First-principles data

Crystal; Space group; Case; Theory; Remark; Result
Y3SiTe2; No. 71; -; r2SCAN+rVV10; -; formation energy -1.44 eV/atom
cesium scandium oxide (CsScO2); No. 227; -; G0W0 with spin-orbit coupling; -; calculated band gap 5.23 eV
Zr-Co-Ga compound ZrCoGa; No. 189; -; r2SCAN+DMFT at 600 K with a fixed double counting; -; "daylight transmittance of a metal's 10 nm film by DMFT 16 %; paramagnet's gap in DMFT's optics 0.0 eV; weight of the conductivity under 0.5 eV by DMFT, as a share of the bands' 91 %; absorption coefficient at 5000 nm by DMFT 25.2 per μm; reflectance at 5000 nm by DMFT 83 %; solar absorptance of a flat surface by DMFT 44.5 %"
calcium hafnium oxide (Ca6HfO8); No. 225; -; Boltzmann equation in the hybrid HSE06; -; "share of the lattice thermal conductivity that is tunnelling between modes at 300 K by the Boltzmann equation in HSE06 5.41 %; ratio of the best direction's lattice thermal conductivity to the worst's at 300 K by the Boltzmann equation in HSE06 1.00; lattice thermal conductivity in its worst direction at 300 K by the Boltzmann equation in HSE06 6.86 W/(m K); mean width of the phonons, as a share of their frequency, in HSE06 at 300 K 1.9 %; mean lattice thermal conductivity in HSE06 at 300 K 6.86 W/(m K)"
Sr2O(SO4); No. 12; -; r2SCAN0; -; volume 15.2 Å³/atom
La2CF; R-3m; -; Boltzmann equation in r2SCAN; "without scattering by electrons; metallic, and in good metals electrons carry most of the heat; the lattice part leaves out scattering by electrons, so may be too high"; "ratio of the best direction's lattice thermal conductivity to the worst's at 300 K by the Boltzmann equation in r2SCAN 3.96; lattice thermal conductivity in its worst direction at 300 K by the Boltzmann equation in r2SCAN 1.69 W/(m K); mean lattice thermal conductivity in r2SCAN at 300 K 5.01 W/(m K)"
bismuth titanium oxide (Bi2TiO5); No. 36; -; DD-r2SCANH with spin-orbit coupling; -; excess of the least direct gap over the band gap by DD-r2SCANH 0.07 eV
Ba4Sn9Bi3; P63/mmc; -; r2SCAN+rVV10; -; formation energy -0.56 eV/atom
yttrium aluminum silicide (YAl2Si2); No. 164; -; phonons alone in r2SCAN, at 300 K; -; mean free path of electrons at 300 K in r2SCAN 12.1 nm
Sr2TeBr2; No. 166; -; r2SCAN+rVV10; -; "density 4.18 g/cm³; energy above competing phases 44 meV/atom; cohesive energy 4.10 eV/atom"
La6ZrO12; R-3; (21-31) surface; r²SCAN; -; surface energy 0.61 J/m2
CdZnGe2P4; I-4; -; AMSET without the carriers' screening of phonons (r2SCAN's bands fitted to HSE06's, with spin-orbit coupling); -; "mobility of holes at 600 K by AMSET 88 cm²/(V s); peak power factor with holes at 600 K by AMSET 51.1 μW/(cm K²); Seebeck coefficient with 10¹⁹ holes per cm³ at 600 K by AMSET 425 μV/K; peak figure of merit with holes at 600 K for an assumed lattice 1.34; mobility of holes at 600 K by AMSET along the second-best axis 82 cm²/(V s); rate at which polar phonons scatter holes in the pure crystal at 600 K 33.8 per ps"
Sr-Ag compound Sr3Ag; No. 63; -; r²SCAN; -; "density 3.56 g/cm³; energy above competing phases 6 meV/atom; cohesive energy 2.21 eV/atom; states at Fermi level 1.03 per eV per atom"
Na-Ag-Al compound NaAg8Al4; No. 139; (111) slab; r²SCAN; -; surface energy 0.99 J/m2
YbIn3; Pm-3m; (221) surface; r²SCAN; -; surface energy 0.86 J/m2
Sr-Pt-Ga compound Sr2PtGa; No. 38; spin-orbit: if heavy; the Boltzmann equation for a metal (r2SCAN, scaled by Ziman's formula, with PBEsol's spin-orbit correction); -; phonon-limited resistivity at 77 K by Ziman's formula in r2SCAN, with any correction for spin-orbit coupling 6.82 μΩ cm